θ-tantalum(III) nitride (space group P6̄m2, #187), +2.4% (0001) biaxial strain by r²SCAN (remark: without LO-TO splitting) → maximum zone-center phonon frequency (no LO-TO splitting) 518 cm-1
tetragonal MnO (manganous oxide) (space group P4₂/mmc, #131) by PBE (remark: not the ground state) → average DOS within approximately ±0.2 eV of the Fermi level 0.522 states/eV per atom, ⟨vF⟩ 2.887 10⁵ m/s, spin polarization ratio near the Fermi energy 15.89 %, maximum site-projected spin moment 2.992 Bohr magnetons [lab value: MnO (phase not stated): ordered moment 4.58 μB (for Mn, type-II antiferromagnetic phase)]
trigonal Ga₄S₂SeTe (space group P3m1, #156) by r²SCAN+rVV10 (remark: doubtful: it includes the strain energy of another functional's geometry) → formation energy from the elements -0.62 eV atom⁻¹
rhombohedral ordered In₁.₅Ga₀.₅O₃ (space group R32, #155), +1.5% (101̄0) biaxial strain by PET-OMat-S (machine-learned potential) → elastic strain energy 4.156 meV atom⁻¹, average in-plane normal stress (+ tensile, − compressive) 3.490 GPa
CrO₆W, nanosheet, in the WMoO₆ lattice by PBEsol (remark: doubtful) → IP 7.70 eV
orthorhombic CCaCo₂O (space group Fmmm, #69), at a pressure of 8 GPa by PBE → distance from Ca to its farthest first-shell neighbor 2.951 Å, (V − V0)/V0 -10.97 %
trigonal TaZr (space group P3̄m1, #164) by r²SCAN → mean atomic volume 20.5 Å3/atom
rhombohedral AuCl₆Li₅ (space group R3, #146), under uniaxial strain of +2.4% in the [0001] direction, other dimensions fixed by PBE → average nearest-neighbor distance 2.410 Å, shortest Cl–neighbor distance in the first coordination shell 2.398 Å, distance from Cl to its farthest first-shell neighbor 2.658 Å
cubic Fe₂Hf (space group Fd3̄m, #227) by PBEsol → net spin moment 1.02 μ_B/atom [lab value: saturation moment per atom 0.973 μB (MgCu2 type)]
YCl₃ (yttrium trichloride), nanosheet by SevenNet-0+D3(BJ) (machine-learned potential) (remark: without LO-TO splitting) → maximum zone-center phonon frequency (no LO-TO splitting) 243 cm-1
monoclinic ordered NbAs₀.₂₅P₀.₇₅ (space group Cm, #8) by PBEsol → ρ_calc 7.031 g/cm3, average nearest-neighbor distance 2.528 Å
SbVC2 (space group R3m) by r²SCAN+rVV10 → calculated minimum direct band gap 1.071 eV
SiGe3 (space group P-6m2), -1% uniaxial strain along [1-100] by Tersoff (force field) → frequency of the lowest Γ-point optical mode (negative values denote imaginary frequencies) 76.39 cm-1
orthorhombic F₅Fe₄O₃ (space group Amm2, #38), -0.75% axial strain in the [010] direction by PBE → net spin moment 0.04 μ_B/atom
monoclinic Cd₂MgO₄Zn (space group Pm, #6), +3.6% (001) biaxial strain by PBE0 → calculated minimum direct band gap 2.717 eV
Hg3STe2 (space group P3m1), +0.75% uniaxial strain along [0001] by PBEsol → length of lattice vector a 4.454 Å, c-axis length 11.03 Å, ρ_calc 7.795 g/cm3, average nearest-neighbor distance 2.686 Å, shortest S–neighbor distance in the first coordination shell 2.541 Å, distance from S to its farthest first-shell neighbor 2.660 Å